amorphous multicomponent oxide with In, Ga and Zn cations in a mole ratio of 1:2:1, O vacancy holding one H (charge 0; as H on metal; the missing O was bonded to 2 In, 1 Ga and 1 Zn; nearest metals In at 1.7 Å, Zn at 1.9 Å, Ga at 2.5 Å, In at 2.7 Å and Zn at 3.9 Å) by LAK on r²SCAN geometries (remark: not checked against measurements; a learned potential made the glass; this form is never the stable one in HSE06) -> root-mean-square width of the entire electron spin resonance spectrum arising from indium, gallium and hydrogen hyperfine interactions 297.5 mT, rms EPR linewidth ΔB_rms (whole pattern, In, Ga and H hyperfine structure, top-contributing nucleus left out) 21.7 mT, spin PR (fraction of the ~170-atom supercell) 0.054
amorphous InGaO_x (In/Ga = 1/1), interstitial H (charge 0; as H on metal; nearest metals Ga at 1.9 Å, Ga at 2.5 Å, In at 2.7 Å, Ga at 2.7 Å and In at 2.7 Å) by DFT (r2SCAN) (remark: not checked against measurements; a learned potential made the glass; this form is never the stable one in HSE06) -> root-mean-square width of the entire electron spin resonance spectrum arising from indium, gallium and hydrogen hyperfine interactions 25.2 mT, rms EPR linewidth ΔB_rms (whole pattern, In, Ga and H hyperfine structure, top-contributing nucleus left out) 14.9 mT, spin PR (fraction of the ~180-atom supercell) 0.023
amorphous InGaZnO4 cooled from the melt at 270 K/ps, O vacancy (charge +1; the missing O was bonded to 1 In, 1 Ga and 2 Zn; nearest metals Ga at 1.6 Å, Zn at 2.1 Å, In at 2.3 Å, Zn at 2.7 Å and Ga at 3.4 Å) by HSE06 on r²SCAN geometries (remark: not checked against measurements; a learned potential made the glass; the structure isn't a minimum in HSE06; this form is never the stable one in HSE06) -> root-mean-square width of the entire electron spin resonance spectrum arising from indium, gallium and hydrogen hyperfine interactions 69.7 mT, rms EPR linewidth ΔB_rms (whole pattern, In, Ga and H hyperfine structure, top-contributing nucleus left out) 3.8 mT, spin PR (fraction of the ~170-atom supercell) 0.037
amorphous multicomponent oxide with In, Ga and Zn cations in a mole ratio of 2:3:1, O vacancy (charge +1; the missing O was bonded to 2 In and 2 Ga; nearest metals Ga at 1.9 Å, In at 2.3 Å, Ga at 2.5 Å, In at 2.8 Å and In at 3.6 Å) by LAK on r²SCAN geometries (remark: not checked against measurements; a learned potential made the glass; it may ionize in a larger cell; this form is never the stable one in HSE06) -> root-mean-square width of the entire electron spin resonance spectrum arising from indium, gallium and hydrogen hyperfine interactions 78.1 mT, rms EPR linewidth ΔB_rms (whole pattern, In, Ga and H hyperfine structure, top-contributing nucleus left out) 28.9 mT, spin PR (fraction of the ~170-atom supercell) 0.040
amorphous multicomponent oxide with In, Ga and Zn cations in a mole ratio of 2:1:3, interstitial H (charge 0; as H on metal; nearest metals Zn at 1.7 Å, In at 2.0 Å, Zn at 2.8 Å, Zn at 2.9 Å and Zn at 3.0 Å) by LAK on r²SCAN geometries (remark: not checked against measurements; a learned potential made the glass; the structure isn't a minimum in HSE06; this form is never the stable one in HSE06) -> root-mean-square width of the entire electron spin resonance spectrum arising from indium, gallium and hydrogen hyperfine interactions 16.8 mT, rms EPR linewidth ΔB_rms (whole pattern, In, Ga and H hyperfine structure, top-contributing nucleus left out) 11.7 mT, spin PR (fraction of the ~160-atom supercell) 0.058
amorphous multicomponent oxide with In, Ga and Zn cations in a mole ratio of 1:1:4, O vacancy holding one H (charge 0; as H on metal; the missing O was bonded to 4 Zn; nearest metals Zn at 1.5 Å, Zn at 2.3 Å, Zn at 2.9 Å, Zn at 3.1 Å and Zn at 3.2 Å) by DFT (r2SCAN) (remark: not checked against measurements; a learned potential made the glass; it may ionize in a larger cell; this form is never the stable one in HSE06) -> root-mean-square width of the entire electron spin resonance spectrum arising from indium, gallium and hydrogen hyperfine interactions 8.3 mT, rms EPR linewidth ΔB_rms (whole pattern, In, Ga and H hyperfine structure, top-contributing nucleus left out) 7.2 mT, spin PR (fraction of the ~160-atom supercell) 0.053
amorphous InGaO_x (In/Ga = 3/1), O vacancy (charge +1; the missing O was bonded to 2 In and 2 Ga; nearest metals Ga at 1.8 Å, Ga at 2.2 Å, In at 2.5 Å, In at 2.6 Å and In at 3.6 Å) by HSE06 on r²SCAN geometries (remark: not checked against measurements; a learned potential made the glass; it may ionize in a larger cell; this form is never the stable one in HSE06) -> root-mean-square width of the entire electron spin resonance spectrum arising from indium, gallium and hydrogen hyperfine interactions 97.4 mT, rms EPR linewidth ΔB_rms (whole pattern, In, Ga and H hyperfine structure, top-contributing nucleus left out) 28.3 mT, spin PR (fraction of the ~180-atom supercell) 0.029
amorphous multicomponent oxide with In, Ga and Zn cations in a mole ratio of 2:1:2, interstitial H (charge 0; as H on metal; nearest metals Zn at 1.7 Å, Ga at 3.0 Å, Zn at 3.4 Å, In at 3.4 Å and In at 3.5 Å) by DFT (r2SCAN) (remark: not checked against measurements; a learned potential made the glass; the structure isn't a minimum in HSE06; this form is never the stable one in HSE06) -> root-mean-square width of the entire electron spin resonance spectrum arising from indium, gallium and hydrogen hyperfine interactions 17.5 mT, rms EPR linewidth ΔB_rms (whole pattern, In, Ga and H hyperfine structure, top-contributing nucleus left out) 5.4 mT, spin PR (fraction of the ~160-atom supercell) 0.036
amorphous Ga-Zn oxide (Ga:Zn = 1:5), O vacancy holding one H (charge 0; as H on metal; the missing O was bonded to 4 Zn; nearest metals Zn at 1.8 Å, Zn at 1.8 Å, Zn at 2.2 Å, Zn at 2.7 Å and Zn at 3.3 Å) by LAK on r²SCAN geometries (remark: not checked against measurements; a learned potential made the glass; it may ionize in a larger cell; this form is never the stable one in HSE06) -> root-mean-square width of the entire electron spin resonance spectrum arising from indium, gallium and hydrogen hyperfine interactions 4.0 mT, rms EPR linewidth ΔB_rms (whole pattern, In, Ga and H hyperfine structure, top-contributing nucleus left out) 0.7 mT, spin PR (fraction of the ~150-atom supercell) 0.053
amorphous In-Ga-Zn oxide (In:Ga:Zn = 1:3:6), interstitial H (charge 0; as H on metal; nearest metals Zn at 1.7 Å, Zn at 1.7 Å, Zn at 2.8 Å, Zn at 3.0 Å and Zn at 3.1 Å) by DFT (r2SCAN) (remark: not checked against measurements; a learned potential made the glass; the structure isn't a minimum in HSE06; this form is never the stable one in HSE06) -> root-mean-square width of the entire electron spin resonance spectrum arising from indium, gallium and hydrogen hyperfine interactions 8.0 mT, rms EPR linewidth ΔB_rms (whole pattern, In, Ga and H hyperfine structure, top-contributing nucleus left out) 2.2 mT, spin PR (fraction of the ~150-atom supercell) 0.056
amorphous GaZnO_x (Ga/Zn = 1/1), O vacancy (charge +1; the missing O was bonded to 2 Ga and 2 Zn; nearest metals Ga at 1.8 Å, Ga at 1.8 Å, Zn at 2.3 Å, Zn at 2.4 Å and Zn at 3.5 Å) by DFT (r2SCAN) (remark: not checked against measurements; a learned potential made the glass; this form is never the stable one in HSE06) -> root-mean-square width of the entire electron spin resonance spectrum arising from indium, gallium and hydrogen hyperfine interactions 77.8 mT, rms EPR linewidth ΔB_rms (whole pattern, In, Ga and H hyperfine structure, top-contributing nucleus left out) 9.1 mT, spin PR (fraction of the ~160-atom supercell) 0.042
amorphous InZnO_x (In/Zn = 1/1), O vacancy (charge +1; the missing O was bonded to 1 In and 2 Zn; nearest metals Zn at 1.7 Å, Zn at 1.9 Å, In at 2.1 Å, Zn at 3.4 Å and Zn at 3.5 Å) by HSE06 on r²SCAN geometries (remark: not checked against measurements; a learned potential made the glass; this form is never the stable one in HSE06) -> root-mean-square width of the entire electron spin resonance spectrum arising from indium, gallium and hydrogen hyperfine interactions 43.1 mT, rms EPR linewidth ΔB_rms (whole pattern, In, Ga and H hyperfine structure, top-contributing nucleus left out) 5.6 mT, spin PR (fraction of the ~160-atom supercell) 0.071